Task: estimate the HSE06 ΔSCF on r2SCAN+rVV10 geometries result for a C atom (in C4F6; bonded to F and 2 C, and to Si of the surface) of reacted hexafluorobutadiene (turned into C5H3F6 (with CH3 from the slab, on Si)) on α-cristobalite SiO$_2$(101) surface with 2.4 OSi(CH3)3 and 2.4 OH groups per nm² (coverage 0.61 per nm²) (remark: not checked against measurements; one of several forms of this termination; other products may be lower).
Answer: core-level C 1s binding-energy shift (relative to C bonded to 2 C and F in gaseous C4F6) -2.14 eV

Task: estimate the r²SCAN result for an In atom (bonded to 5 O; to 6 O without the defect; 3.32 Å from the defect) at interstitial H (charge -1; as a hydroxyl; nearest metals In at 2.5 Å, In at 2.8 Å, In at 2.8 Å, Ga at 2.8 Å and Zn at 2.9 Å) in amorphous InGaZnO_x (In/Ga/Zn molar ratio 10/1/1) (remark: such values missed their lab check, which had only other elements; a learned potential made the glass; it may ionize in a larger cell; metals trap two of the electrons, and in HSE06 such forms are almost never as stable as charge +1; includes a lasting rearrangement of the glass).
Answer: ¹¹⁵In quadrupole coupling C_Q (eQV_zz/h) 176 MHz and η$_Q$ 0.19

Q: What does PW6B95-D3(BJ)//ωB97X-D3(BJ) give for the gas-phase oxygen transfer Ir(acac)(CO)2 + N2O → IrO(acac)(CO)2 + N2 (acac: acetylacetonate) (remark: the same calculation in ωB97M-V missed its lab check on activation energies)?
A: The H(TS) − ΣH(isolated starting reactants) at 298 K for step 1 of 2 on the singlet path is 180.7 kJ mol⁻¹.

Task: estimate the HISS result for one N atom replacing one O atom in amorphous In-Ga-Zn oxide (In:Ga:Zn atomic ratio 2:1:1) (at an O site originally bonded to Ga at 1.86 Å, Ga at 1.90 Å, In at 2.05 Å, Fermi level at the conduction band minimum, against ½N2 and ½O2) (remark: a learned potential made the glass; not checked against measurements, and a related check on crystals missed; one site in one model).
Answer: E$_f$ (q = +1) 6.18 eV and E$_f$ (q = -1) 3.95 eV

Task: estimate the LAK on r2SCAN geometries result for an O atom (neighbours Ga at 1.81 Å (which has 3 O), Zn at 1.89 Å (4 O), In at 2.16 Å (6 O); 2.97 Å from the defect) at an O vacancy (charge +1; the missing O was bonded to 1 In, 1 Ga and 2 Zn; nearest metals Ga at 1.8 Å, Zn at 2.1 Å, Zn at 2.5 Å, In at 2.6 Å and Ga at 3.5 Å) in amorphous phase of InGaZnO$_4$ (3 K/ps quench) (remark: not checked against measurements; a learned potential made the glass; it may ionize in a larger cell; this form is never the stable one in HSE06).
Answer: ¹⁷O Fermi contact term -45.1 MHz, smallest-magnitude principal value of the ¹⁷O hyperfine tensor -36.0 MHz, ¹⁷O hyperfine coupling A$_{yy}$ (intermediate-magnitude principal value) -36.3 MHz and largest-magnitude principal value of the ¹⁷O hyperfine tensor -62.9 MHz

Task: estimate the ωB97M-V/C-PCM//B3LYP-D4 result for the aqueous cleavage of the Si-O bond of SiF3-OGe(OH)3 (a cluster model of SiGe's oxide) by water (helped by H3PO4) (3 further explicit waters, etchant at 1 mol/L, associative path) (remark: this method missed its lab check; in ωB97M-V/SMD it lies below a neighboring minimum, so is no barrier from that side).
Answer: Gibbs free energy of TS5 (H transfer) relative to the separated reactants at 25 °C 45.5 kJ mol⁻¹ and ΔG‡ of the Si-O bond-breaking transition state TS6 with respect to the separated reactants at 25 °C 32.7 kJ mol⁻¹

Task: estimate the PBEsol result for interstitial W in 4H-SiC (P63mc) (4H polytype, neutral) (remark: from a small supercell, whose images affect the defect strongly; the force constants are rough).
Answer: on-site force constant of W along the softest direction 26.4 eV/Å², intermediate principal value of the onsite force-constant tensor Φ$_{ii}$ of the tungsten atom 50.3 eV/Å² and on-site IFC of W (stiffest axis) 50.3 eV/Å²

Task: estimate the r²SCAN result for Al,Ti-codoped polar orthorhombic (Pca2_1) ZrO$_2$ with Al on 12.5% and Ti on 6.25% of the cation sites and compensating vacancies on 3.12% of the O sites (stress-free, one quasi-random Zr26Al4Ti2O62 cell).
Answer: ⟨ε^S⟩, static relative permittivity 25.5, static dielectric constant along the long a axis at fixed strain 20.9, clamped static relative permittivity along b 27.0 and ε$_{33}$^S (static, polar axis c) 28.5

Q: What does r2SCAN-D4//ωB97X-D3(BJ) give for the gas-phase dissociative ionization e⁻ + CHClBrI → CHBrI⁺ + Cl + 2 e⁻?
A: The minimum energy thermochemically required for the reaction at 0 K is 10.94 eV.

Task: estimate the rev-vdW-DF2 result for MoF6 adsorbed on Mo(110) precovered with 5.3 H per nm² (1.12 nm² cell) (remark: this method missed its lab check on clean surfaces).
Answer: adsorption energy, with more negative values meaning stronger binding -2.52 eV and adsorption energy relative to that on the clean surface (positive = destabilized) 0.07 eV

Task: estimate the r2SCAN+rVV10 result for a freestanding Al$_2$O$_3$ thin film with (001) surfaces and 6 cation layers derived from the bulk θ structure (C2/m) (indexed on a 11.8 × 2.9 × 5.6 Å cell, 2×1 cell, with 1 × (3 O replaced by 2 N) on each face per 34 Å² cell) (remark: not checked against measurements).
Answer: mean bond length of N bound to 4 cations (inside the film) 1.85 Å and mean Bader charge of N bound to 4 cations (inside the film) -2.37 e

Q: What does r2SCAN+rVV10 give for OH-covered anatase TiO$_2$(001) with 4.7 nm⁻² on-top OH, after one-for-one Cl-for-OH exchange of 3.1 OH nm⁻² (1.28 nm² cell)?
A: The Q$_{Bader}$ (mean) of added Cl bound to 1 Ti is -0.56 e and the mean Cl-Ti bond length for added Cl bonded to 1 Ti is 2.255 Å.

Q: What does RPBE on r2SCAN+rVV10 geometries give for one Na atom on free-standing graphene with a N-substituted C monovacancy (3 N atoms replacing the rim atoms) (remark: not checked against measurements)?
A: The through-sheet diffusion barrier from where the atom lands is 4.41 eV.

Task: estimate the r2SCAN+rVV10 result for the surface formed by adsorbing 7.1 I per nm² on clean NiSi(010) (Miller indices in the Pnma cell whose shortest axis is b) (1.13 nm² cell) (remark: a rebuilt layer, which a real surface needn't reach; the starting surface has a lower form).
Answer: broken backbonds per supercell 9

Task: estimate the r2SCAN+rVV10 result for Al:HfO$_2$ in the antipolar Pbca phase, 6.25 cation% Al, with compensating V_O on 1.56% of O sites (clamped to the polar phase's (001) plane at -2% biaxial strain, in its own lowest orientation, one quasi-random Hf30Al2O63 cell) (remark: not checked against measurements).
Answer: pseudocubic short-axis length 4.898 Å, median of the three pseudocubic lattice parameters 5.118 Å and length of the longest pseudocubic cell edge 5.193 Å

Task: estimate the r2SCAN+rVV10 result for the reaction [C6H4N3]* + HfCl4 → Cl* + [C6H4N3]HfCl3 at a full inhibitor layer of benzotriazole (bound by benzotriazole + NH2* → C6H4N3* + NH3; 3.4 per nm²), less one molecule per cell, on a-Si$_3$N$_4$ surface bearing 4.3 NH$_2$ groups and 4.3 NH groups per nm² (1.16 nm² cell) (remark: an unconfirmed saddle; one patch of a glass that a learned potential made; the slab has a lower form).
Answer: interatomic distance between the reacting hafnium and nitrogen atoms at the transition state 3.01 Å, interatomic distance between the reacting chlorine and silicon atoms at the transition state 2.21 Å, interatomic distance between the reacting hafnium and chlorine atoms at the transition state 2.64 Å and interatomic distance between the reacting nitrogen and silicon atoms at the transition state 2.63 Å

Q: What does RPBE give for the Ni–vacancy pair (V$_{\mathrm{Ta}}$–Ni$_{\mathrm{Ta}}$) in body-centered cubic tantalum (in the lowest form on its migration path) (remark: the same calculation in PBEsol missed its lab check)?
A: The Ω$_{rel}$ is -15.7 Å^3.

Task: estimate the HSE06 + Boltzmann transport with a constant relaxation time result for ZrCu$_5$ (F$\bar{4}$3m, cubic) (r2SCAN structure) (remark: the same calculation in r2SCAN missed its lab check on Hall coefficients for a constant mean free path; the mean Hall coefficient's sign depends on the scattering that is assumed).
Answer: ordinary R$_H$ at 295 K (low-field limit, negative if electron-like) -1.35 ×10⁻¹⁰ m³/C

Q: What does optB88-vdW//rev-vdW-DF2 give for SiH adsorbed on Si-terminated tetragonal WSi$_2$(112) (1.24 nm² cell) (remark: not checked against measurements; the surface itself rearranges)?
A: The E$_f$ per adsorbate at 2.4 nm⁻² (average, referenced to SiH$_4$(g) and H$_2$(g)) is -0.26 eV, the E$_f$ per adsorbate at 4.8 nm⁻² (average, referenced to SiH$_4$(g) and H$_2$(g)) is -0.26 eV, the E$_f$ per adsorbate at 10.5 nm⁻² (average, referenced to SiH$_4$(g) and H$_2$(g)) is -0.17 eV and the E$_f$ per adsorbate at 12.1 nm⁻² (average, referenced to SiH$_4$(g) and H$_2$(g)) is -0.13 eV.

Task: estimate the DD-r2SCAN result for substitutional Sb (Sb$_{\mathrm{C}}$) in diamond (carbon) (net spin 0 μB at charge +1 and 1 μB at charge 0).
Answer: ΔQ in the one-dimensional configuration coordinate diagram (+1/0) 1.16 amu^½ Å and ΔR$_{max}$ between charge states +1 and 0 0.09 Å

Q: What does ωB97M-V//ωB97X-D3(BJ) give for the oxidative addition reaction RhCl(PF3) + CH3CH2I → Rh(C2H5)ClI(PF3) in the gas phase (remark: this method missed its lab check on activation energies; backside and radical paths weren't searched)?
A: The activation enthalpy ΔH‡ at 298 K for the triplet pathway from isolated reactants is 23.8 kJ mol⁻¹.

Task: estimate the r2SCAN+rVV10 result for Lu-doped wurtzite AlN with Lu on 8.33% of cation sites ((0001) film at +1% biaxial strain, one quasi-random Al44Lu4N48 cell).
Answer: mean Z*$_⊥$(Al), perpendicular to c 2.56 e, mean Z*$_∥$(Al), parallel to c 2.72 e, mean Z*$_⊥$(Lu), perpendicular to c 2.81 e, mean Z*$_∥$(Lu), parallel to c 3.15 e, mean Z*$_⊥$(N), perpendicular to c -2.58 e and mean Z*$_∥$(N), parallel to c -2.76 e

Task: estimate the rev-vdW-DF2 result for Ir(CH$_2$CHCH$_2$)$_2$(CH$_2$CCH$_2$)* → Ir(CH$_2$CHCH$_2$)$_2$* + CH$_2$CCH$_2$* on Si-terminated IrSi(011) (b < a < c) (remark: this method missed its lab check; the barrier may be far too high, as the path may not begin at the reactant's lowest pose; no saddle was found on the path).
Answer: E$_a$ along the proposed path (from the adsorbed reactant) 0.86 eV

Q: What does ωB97M-V//r2SCAN+rVV10 give for the reaction Hf* + F* + CH4(g) → Hf(CH3)* + HF(g) at a top Hf atom (originally bonded to 6 F) on HfOF$_2$ in the amorphous phase (1.39 nm² cell) (remark: not checked against measurements; one site of one small amorphous model)?
A: The reaction energy of the ligand's uptake is 2.31 eV.

Task: estimate the ωB97M-V//ωB97X-D3(BJ) result for the gas-phase dissociative electron attachment e⁻ + P(vinyl)2 → P(vinyl) + C2H3⁻ (remark: not checked against measurements).
Answer: minimum energy thermochemically required for the reaction at 0 K 2.48 eV

Task: estimate the LAK ΔSCF on r2SCAN geometries result for a Zn atom (with a share of the trapped electrons; neighbours O at 1.95, 1.97 and 2.01 Å; nearest metal In at 2.65 Å; 4.96 Å from the defect) at interstitial H (charge -1; as a hydroxyl; nearest metals Zn at 2.3 Å, In at 2.5 Å, In at 2.6 Å, In at 2.8 Å and In at 2.8 Å) in amorphous In-Zn-O with In:Zn = 1:1 (remark: not checked against measurements; a learned potential made the glass; metals trap two of the electrons, and in HSE06 such forms are almost never as stable as charge +1; includes a lasting rearrangement of the glass; without the cell's charged background, about 0.2 eV higher per unit of positive charge).
Answer: XPS chemical shift ΔE$_b$ of the Zn 2p level relative to its mean in the defect-free film -0.18 eV

Q: What does DD-RSH-CAM give for Ni at the Al position (Ni$_{\mathrm{Al}}$) in InAl$_7$N$_8$ (Cm, monoclinic) (an ordered alloy, on the 2a site with 4 N neighbours at a mean 1.91 Å) (remark: this method missed its lab check on levels)?
A: The 300 K emission peak width (FWHM) for capture of a CBM electron by the 0 charge state is 0.65 eV.

Task: estimate the HSE06 at r2SCAN's lattice result for a N–H defect pair (N$_{\mathrm{i}}$–H$_{\mathrm{i}}$) in silicon-I (charge 0, C1 symmetry, local vibrational mode: the highest of 4, mainly a stretch of N-H) (remark: the structure may be metastable in r2SCAN).
Answer: harmonic wavenumber for a supercell of 64 lattice sites with single-k-point sampling 3444 cm-1

Q: What does r²SCAN give for a Ga atom (bonded to 5 O; 2.62 Å from the defect) at an O vacancy holding two H (charge +2; as one H on metal and a hydroxyl; the missing O was bonded to 2 In, 1 Ga and 1 Zn; nearest metals Ga at 1.7 Å, In at 2.2 Å, Zn at 2.6 Å, In at 2.7 Å and Ga at 3.7 Å) in amorphous In-Ga-Zn oxide (In:Ga:Zn = 1:3:2) (remark: such values missed their lab check; a learned potential made the glass)?
A: The gallium-71 quadrupolar coupling C_Q is 16.2 MHz and the η$_Q$ is 0.65.

Q: What does r2SCAN-D4//ωB97X-D3(BJ) give for the formation of the TiI⁺/O⁻ ion pair in electron collisions with free TiOI molecules (remark: not checked against measurements)?
A: The minimum energy thermochemically required for the reaction at 0 K is 12.53 eV.

Q: What does rev-vdW-DF2 give for a layer of atomic O on the Si-terminated NiSi2(111) surface (5.9 O atoms/nm²) (remark: this method missed its lab check on pure metals; the layer reconstructs the surface, and other reconstructions may be lower; metastable, as a structure with a displaced host atom lies lower)?
A: The mean adsorption energy per O atom (O taken from gaseous H2O minus H2, negative if exothermic) is -0.43 eV.

Q: What does harmonic transition-state theory on rev-vdW-DF2 give for the reaction Ir(MeCp)(cod)* → Ir(cyclo[C(CH2)CHCHCHCH])(cod)* + H* on Ir(211) (cod: 1,5-cyclooctadiene) (remark: this method missed its lab check on barriers)?
A: The lg(k$_{fwd}$/s⁻¹) at 200 °C is 8.8, the lg(k$_{fwd}$/s⁻¹) at 300 °C is 9.5, the lg(k$_{fwd}$/s⁻¹) at 400 °C is 10.0, the lg(k$_{rev}$/s⁻¹) at 300 °C, site-normalised, unit coverages is 0.1 and the log10 of the reaction probability per incident gas molecule at 300 °C is 0.0.